adsorbate-free Ir(111), gain peak (mostly the C-O stretch of CO bonded to Co and Ir) in the infrared difference spectrum (after less before, reacting groups only, field normal to the surface, 20 cm-1 line width) of the step CoCp(CO)2 → Co(C5H5)(CO)* + CO*, cell covering 1.0 square nanometres / r²SCAN+rVV10 (remark: not checked against measurements; the product may have lower forms) / infrared intensity gained (per cell, as that of one line of the same height) 70 km/mol
bare Ru(0001), one impact of a neutral 50 eV Ar atom, incident along the normal, on a line that passes 0.77 Å from Ru at the top and 1.30 Å from Ru 2.0 Å below the top, slab at 0 K, depths below the host's highest atom, negative above it / r²SCAN molecular dynamics (remark: one trajectory, not a mean) / kinetic energy of the projectile (at 24.4 fs) 16.00 eV / kinetic energy of the projectile (at 31.5 fs) 13.32 eV / kinetic energy of the projectile (at 48.6 fs) 15.01 eV / kinetic energy of the projectile (at 63.4 fs) 16.73 eV / kinetic energy of the projectile (at 70.6 fs) 16.87 eV / kinetic energy of the projectile (at 85 fs) 16.89 eV
PH3 oxidative addition to [Ru(dmbd)(CO)2] forming [RuH(dmbd)(PH2)(CO)2] in the gas phase, dmbd: 2,3-dimethylbutadiene / r²SCAN-D4//ωB97X-D3(BJ) (remark: the same calculation in ωB97M-V missed its lab check on activation energies; a lower saddle may exist) / transition-state enthalpy at 298 K (relative to the separated reactants, singlet path, step 2 of 2) -47.3 kJ/mol
MoO2I2 on B-precovered Mo(321) (16.2 B/nm²), 1.11 nm² of surface per periodic cell / RPBE//rev-vdW-DF2 (remark: the same calculation in rev-vdW-DF2 missed its lab check on clean surfaces; it may split as it lands; the search may have missed a lower arrangement of the layer) / adsorption energy (negative if bound) -1.51 eV
amorphous InGaZnO_x (In/Ga/Zn molar ratio 3/2/1), O atom (bonded to 2 In, 1 Ga and 1 Zn; 2.58 Å from the defect) at an O vacancy holding one H (charge +1; as H on metal; the missing O was bonded to 1 In, 2 Ga and 1 Zn; nearest metals Ga at 1.9 Å, In at 2.4 Å, Zn at 2.5 Å, Ga at 2.6 Å and Ga at 3.5 Å) / HSE06 on r²SCAN geometries (remark: such values missed their lab check; a learned potential made the glass) / quadrupole coupling C_Q of ¹⁷O 1.90 MHz
clean GaN(11-20), neutral P atom on N's site, 1.14 nm² cell / HSE06-D3(BJ)//r²SCAN+rVV10 (remark: r2SCAN+rVV10 missed its lab check) / segregation energy from the fifth atomic layer to the top atomic layer (negative if favourable) -2.44 eV / segregation energy from the fifth atomic layer to the second atomic layer (negative if favourable) -0.35 eV / segregation energy from the fifth atomic layer to the third atomic layer (negative if favourable) -0.25 eV / segregation energy from the fifth atomic layer to the fourth atomic layer (negative if favourable) -0.05 eV
Rh [Fm-3m], randomly placed Sb atoms on Rh sites, 2.9 defects per 100 lattice sites / DFT-PBEsol / typical distance from Sb to the nearest Sb 4.20 Å / typical distance from Sb to the nearest Rh 2.68 Å / typical distance from Rh to the nearest Rh 2.65 Å
amorphous SiOCN with 11% H (modelled as Si40O40N18C10H14), reaction Si-O + HBr → Si-Br + H-O of one molecule with one Si-O bond, at the bond with the lowest transition state found / PBE0-D3(BJ) on r²SCAN+rVV10 geometries (remark: barely checked against measurements; the glass is a bond-switching model; probably about 0.2 eV too low, to judge by coupled cluster on molecules) / activation barrier (from the molecule's lowest state beside the bond) 0.93 eV
amorphous In-Ga-Zn oxide (In:Ga:Zn = 1:4:1), O atom (bonded to 1 In and 2 Ga; 3.49 Å from the defect) (the higher in coupling of 2 such) at interstitial H (charge -1; as a hydroxyl; nearest metals Ga at 2.3 Å, Ga at 2.5 Å, Ga at 2.5 Å, Ga at 2.9 Å and In at 3.3 Å) / HSE06 on r²SCAN geometries (remark: such values missed their lab check; a learned potential made the glass; metals trap two of the electrons, and in HSE06 such forms are almost never as stable as charge +1; includes a lasting rearrangement of the glass) / quadrupole coupling C_Q of ¹⁷O 5.46 MHz
isolated W adatom on Cu(110) under 3% biaxial compressive strain / r²SCAN+rVV10 / distance to the nearest Cu atom (at the easiest hop's saddle) 2.42 Å / height above the clean surface's outermost atom (at the easiest hop's saddle) 1.12 Å / Bader charge (at the easiest hop's saddle) 0.31 e / magnitude of its Hirshfeld spin moment (at the easiest hop's saddle) 2.40 μB
GaP [F-43m], interstitial Li at the Ga core of the 90° Shockley partial, Burgers vector 1/6⟨112⟩, line along ⟨110⟩, glide plane (111), core structure: glide set, with the double-period reconstruction, one defect per 15.4 Å of line / HSE06 on r²SCAN geometries (remark: not checked against measurements) / most stable charge state (at the core, Fermi level at mid-gap) 1 e / most stable charge state (in the bulk, Fermi level at mid-gap) 1 e
the reaction MoCp2* → Mo(cyclo[CCHCHCHCH])(Cp)* + H* on Mo/Si-terminated tetragonal MoSi2(110) / RPBE//rev-vdW-DF2 / activation barrier from the adsorbed reactant 0.45 eV
monoclinic ZrO2 [P21/c], Mg on Zr's site next to Nb on Zr's site, charge -2, spin 1/2, about C1 symmetry, nucleus: Nb with 7 O at 1.99 to 2.28 Å, part of the defect and with the most spin / DD-PBE0 on HSE06 geometries / net spin on the atom (in its Voronoi cell) 0.747 electrons
initially bare Ag(111), after adsorbing 10.4 S per nm², reaction H2S(g) → S(surface) + H2(g), 0.86 nm² cell / RPBE//r²SCAN+rVV10 (remark: r2SCAN+rVV10 missed its lab check; a rebuilt layer, which a real surface needn't reach) / mean reaction energy (from zero up to this coverage) 0.08 eV
surface obtained by adding 10.9 O atoms per nm² to bare Al(111), recoil ejection of O from the surface, momentum imparted along the outward normal to O lying 0.02 Å below the uppermost atom and held to the surface by 3 O-Al bonds, 0.83 nm² surface cell at 0 K / r²SCAN molecular dynamics (remark: not checked against measurements) / outward kinetic energy left to the O once it has escaped (estimated after a recoil of 10.81 eV) 0.42 eV / outward kinetic energy left to the O once it has escaped (estimated after a recoil of 11.23 eV) 1.22 eV / outward kinetic energy left to the O once it has escaped (estimated after a recoil of 12.13 eV) 2.44 eV
gallium zinc oxide (amorphous, 1 Ga per 2 Zn), O atom (bonded to 1 Ga and 2 Zn; 3.42 Å from the defect) at interstitial H (charge -1; as a hydroxyl; nearest metals Zn at 2.4 Å, Ga at 2.6 Å, Zn at 2.6 Å, Ga at 2.6 Å and Zn at 3.0 Å) / LAK on r²SCAN geometries (remark: such values missed their lab check; a learned potential made the glass; metals trap two of the electrons, and in HSE06 such forms are almost never as stable as charge +1) / quadrupole coupling C_Q of ¹⁷O 3.62 MHz
adsorbate-free Pt(111), surface Pt atom (bonded to 9 Pt, and to Si of the adsorbate; 0.2 Å above the adsorbate-free surface's top heavy atom) beside the adsorbed product of the step SiCl4 → SiCl3* + Cl*, surface coverage 0.94 nm⁻² / PBEsol ΔSCF on r²SCAN+rVV10 geometries (remark: its lab check passed, but had no case like this; the program warned about the relaxation's electronic state; the product may have lower forms) / core-level Pt 4f7/2 binding energy (from the Fermi level, calibrated to one measured line) 71.66 eV / core-level Pt 4f7/2 binding-energy shift (relative to the substrate's own line) 0.59 eV
fourth intermediate in the aqueous cleavage of the Ge-O bond of Ge(OH)F2-OSiH3 (a cluster model of SiGe's oxide) by F⁻, 3 further explicit waters, etchant at 1 mol/L, associative path; at this point: adduct / ωB97M-V/SMD//B3LYP-D4 / Ge-O Wiberg bond order (bond to the leaving group) 0.33 / intrinsic atomic orbital charge on the central Ge 1.79 e / intrinsic atomic orbital charge on the leaving O -0.84 e
a-CaMgSi2O6, one H2 molecule, lowest-energy solute site in one amorphous cell, centred 2.4 Å from the nearest atom of the solute-free host, minimum solute–host separation r(H–O) = 2.18 Å / r²SCAN+rVV10 (remark: not checked against measurements; a learned potential made the glass) / solution energy (from the free gas, negative if bound) 0.01 eV / zero-point correction to the solution energy 0.13 eV
amorphous indium gallium zinc oxide (In:Ga:Zn = 1:3:2 in atomic ratio) with interstitial hydrogen, Δμ = 0 relative to ½H2, EF = CBM, sample 3 with 168 atoms / DFT-r2SCAN (remark: a learned potential made the glass; the activation energy is too high, to judge by measurements) / lowest formation energy plus long-range migration barrier (charge +1) 0.30 eV
ζ-Nb2O5, interstitial Co atom (Co_i) / DFT-HSE06 (remark: a lower state may be missing; less sure for a partly filled d or f shell; an unsure finite-size correction; the carriers may be the host's own; a charge may not be stable; the host's gap is unsure; this method missed its lab check) / transition level above valence band (+7/+4) 0.33 eV / transition level below conduction band (+7/+4) 3.75 eV
AlI3 adsorbed on Al/Sc-terminated Al3Sc(111) precovered with 2.5 Me-amd per nm², 2.03 nm² cell, Me-amd: N,N'-dimethylacetamidinate / r²SCAN+rVV10//rev-vdW-DF2 (remark: the same calculation in rev-vdW-DF2 missed its lab check on clean surfaces; an adsorbed state may be short-lived; it may split as it lands) / adsorption energy (negative if bound) -2.12 eV
gaseous TiCp2Me, name: bis(cyclopentadienyl)(methyl)titanium / binary-encounter-Bethe (BEB) theory on G0W0 levels//ωB97X-D3(BJ) (remark: not checked against measurements) / total electron-impact ionization cross section at 8 eV 0.126 Å² / total electron-impact ionization cross section at 10 eV 1.25 Å² / total electron-impact ionization cross section at 12 eV 3.05 Å² / total electron-impact ionization cross section at 15 eV 6.76 Å² / total electron-impact ionization cross section at 20 eV 13.6 Å² / total electron-impact ionization cross section at 30 eV 23.4 Å²
surface of amorphous HfO2, initially bare, where 7.5 O per nm² are each replaced by 2 Cl, recoil ejection of HfCl3 from the surface, recoil group: whole HfCl3, direction: outward normal, Hf-Cl bonds to surface: 3, depth of group's Hf below highest atom: 1.39 Å, cell: 1.19 nm², temperature: 0 K / PBEsol on r²SCAN geometries (remark: not checked against measurements; a learned potential made the glass) / frozen-atom removal energy (to take neutral HfCl3 far away with every atom frozen) 6.31 eV